Calculated properties

EtSH adsorbed on amorphous SiO2 with 4.1 OH per nm², coverage 0.69 per nm², intact by r2SCAN+rVV10 (remark: this method missed its lab check; one small patch, and a learned potential made the glass; the surface is metastable, as it has a lower form) -> adsorption energy (negative if bound) -0.74 eV
amorphous SiO2 on amorphous InGaZnO4 (model 2), Zn atom (bonded to 4 O at 1.94 to 2.19 Å; 5.4 Å into the amorphous InGaZnO4 from the interface) in a stack by r2SCAN ΔSCF on HSE06 geometries (remark: atoms' shifts narrowly missed their lab check; one small model of the interface) -> core-level Zn 2p binding-energy shift (relative to the mean line inside the amorphous InGaZnO4) 0.67 eV
In2O3 with an amorphous structure, In atom (bonded to 6 O; 2.90 Å from the defect) (the lower in coupling of 2 such) at interstitial H (charge -1; as a hydroxyl; nearest metals In at 2.9 Å, In at 2.9 Å, In at 2.9 Å, In at 3.0 Å and In at 3.0 Å) by HSE06 on r2SCAN geometries (remark: such values missed their lab check, which had only other elements; a learned potential made the glass; it may ionize in a larger cell; metals trap two of the electrons, and in HSE06 such forms are almost never as stable as charge +1; includes a lasting rearrangement of the glass) -> quadrupole coupling C_Q of ¹¹⁵In -202 MHz
gas-phase reaction Ge(mmp)2 → Ge(mmp) + mmp, mmp: 1-methoxy-2-methyl-2-propoxo by a collision-limit estimate on CCSD(T)//PBE0-D3(BJ) (remark: not checked against measurements) -> log10 of an upper bound on the high-pressure rate constant in s⁻¹ (200 °C) -24.0, log10 of an upper bound on the high-pressure rate constant in s⁻¹ (300 °C) -16.0, log10 of an upper bound on the high-pressure rate constant in s⁻¹ (400 °C) -10.4
aqueous cleavage of the Si-O bond of Si(OPO(OH)2)(OSiH3)2-OSiH3 (a cluster model of SiO2) by water, +3 explicit H2O, pure H2O, associative by ωB97M-V/C-PCM//B3LYP-D4 (remark: this method missed its lab check; the change with temperature is unreliable) -> log10 of the Eyring rate per bond in s⁻¹ (80 °C, in pure water) 3.0, log10 of the Eyring rate per bond in s⁻¹ (160 °C, in pure water) 4.3
alpha-Al2O3, Pd substitutional on Al, μ_tot(q = -2) = 1 μB, μ_tot(q = -3) = 0 μB by DD-r2SCAN (remark: such values missed their lab check) -> vertical emission energy if radiative (electron capture at charge -2) 0.41 eV, vertical photoionization energy (electron release from charge -3) 3.75 eV, vertical emission energy if radiative (hole capture at charge -3) 6.40 eV, vertical photoionization energy (hole release from charge -2) 9.74 eV
Ge, vacancy, at the measured lattice, charge -3, spin 1/2, about C1 symmetry, nucleus: Ge with 4 Ge at 2.46 to 2.54 Å, 5.57 Å from the atom with the most spin by HSE06 hybrid DFT (remark: probably depends on the cell's size; sensitive to the k-mesh; rough, as it's sensitive to the k-mesh; the isotropic part lacks core polarization) -> principal ⁷³Ge hyperfine value (smallest in size) -21.4 MHz, principal ⁷³Ge hyperfine value (middle in size) -22.0 MHz, principal ⁷³Ge hyperfine value (largest in size) -31.9 MHz
polar orthorhombic (Pca21) HfO2 with Sr on 3.12% of the cation sites and compensating vacancies on 1.56% of the O sites, (001) film at 0% biaxial strain, one quasi-random Hf31SrO63 cell, single domain, axis 1 the long one and 3 along the polarization as counted from fluorite by DFT-LDA (remark: not checked against measurements) -> elastic constant C11 408 GPa, elastic constant C22 391 GPa, elastic constant C33 384 GPa, elastic constant C23 132 GPa, elastic constant C13 131 GPa, elastic constant C12 163 GPa
pristine Cu(111), reaction Hf(NMe2)4 → C8H23HfN4* + H* (by C-H scission; Hf(NMe2)4 = tetrakis(dimethylamido)hafnium) at a full inhibitor layer of butyl(dimethylamino)dimethylsilane (bound by SiMe2(nBu)(NMe2) → SiC8H20N* + ½ H2; 1.3 per nm²), at a gas pressure of 10 Pa, in a 1.48 nm² simulation cell by transition-state theory on optB88-vdW//r2SCAN+rVV10 (remark: not checked against measurements; with estimated vibrations) -> Arrhenius activation energy of the reaction from the adsorbed state (250 °C) 1.39 eV, log10 of the rate constant of the reaction from the adsorbed state in s⁻¹ (250 °C) -3.5, log10 of the reverse rate constant in s⁻¹ (250 °C) 10.1, log10 of the reaction probability per collision (250 °C) -13.2
low-density a-InGaZnO4 (ρ = 5.24 g/cm³), O atom (neighbours In at 2.12 Å (which has 4 O), In at 2.20 Å (5 O), Ga at 2.21 Å (4 O), In at 2.44 Å (5 O); 3.09 Å from the defect) at an O vacancy (charge +1; the missing O was bonded to 2 Ga and 1 Zn; nearest metals Ga at 1.8 Å, Zn at 2.1 Å, Ga at 2.5 Å, In at 3.4 Å and In at 3.7 Å) by LAK on r2SCAN geometries (remark: not checked against measurements; a learned potential made the glass; this form is never the stable one in HSE06) -> isotropic ¹⁷O hyperfine coupling -70.7 MHz, principal ¹⁷O hyperfine value (smallest in size) -58.0 MHz, principal ¹⁷O hyperfine value (middle in size) -58.5 MHz, principal ¹⁷O hyperfine value (largest in size) -95.6 MHz
product complex of the gas-phase silylation Ir(MeCp)(chd) + SiH4 → Ir(SiH3)(chd) + MeCpH, singlet; MeCpH: 1-methylcyclopentadiene, chd: 1,3-cyclohexadiene by ωB97X-D3(BJ) -> Ir-C distance (bond that the reaction breaks) 2.15 Å, Ir-C Mayer bond order (bond that the reaction breaks) 2.15, H-Si distance (bond that the reaction breaks) 2.58 Å, H-Si Mayer bond order (bond that the reaction breaks) 0.00, Ir-Si distance (bond that the reaction forms) 2.38 Å, Ir-Si Mayer bond order (bond that the reaction forms) 0.85
monoclinic (P21/c) Hf0.5Zr0.5O2, clamped to the polar phase's (111) plane at +1% biaxial strain, in its own lowest orientation, one quasi-random Hf16Zr16O64 cell by DFT-LDA (remark: not checked against measurements) -> shortest edge of the pseudocubic cell 4.883 Å, middle edge of the pseudocubic cell 5.027 Å, longest edge of the pseudocubic cell 5.259 Å
Ga2O3 with an amorphous structure, Ga atom (bonded to 5 O at 1.88 to 1.97 Å), non-defective cell, melt-quench realization 2 by HSE06 on r2SCAN geometries (remark: such values missed their lab check; a learned potential made the glass) -> quadrupole coupling C_Q of ⁷¹Ga 21.4 MHz
amorphous multicomponent oxide with In, Ga and Zn cations in a mole ratio of 1:1:4, O atom (bonded to 2 Ga and 1 Zn; 2.80 Å from the defect) at an O vacancy holding two H (charge 0; as two H on metals; the missing O was bonded to 1 Ga and 2 Zn; nearest metals Zn at 1.8 Å, Zn at 1.9 Å, Ga at 2.4 Å, Zn at 3.3 Å and Ga at 3.3 Å) by LAK on r2SCAN geometries (remark: such values missed their lab check; a learned potential made the glass) -> quadrupole coupling C_Q of ¹⁷O 4.43 MHz
Ru(0001) surface with a 1/4 ML p(2×2) oxygen adlayer in hcp hollow sites, surface O atom (bonded to Ru, and to C of the adsorbate; 0.8 Å above the adsorbate-free surface's top heavy atom) beside reacted PhSH (split into C6H5S (on O and Ru) and H (on Ru)), areal coverage of 0.99 per square nanometer by PBEsol ΔSCF on r2SCAN+rVV10 geometries (remark: its lab check passed, but had no case like this; other products may be lower) -> core-level O 1s binding energy (from the Fermi level, calibrated to one measured line) 529.92 eV
layered hexagonal phase of GaN containing zinc at 33.3% and tantalum at 16.7% of the cation sites, constrained to stay flat, stress-free, Ga24Zn16Ta8N48 SQS supercell, one configuration by r2SCAN+rVV10 -> effective coordination number of Ga 3.9, mean bond length of Ga 1.969 Å, effective coordination number of Ta 4.3, mean bond length of Ta 1.992 Å, effective coordination number of Zn 3.5, mean bond length of Zn 2.019 Å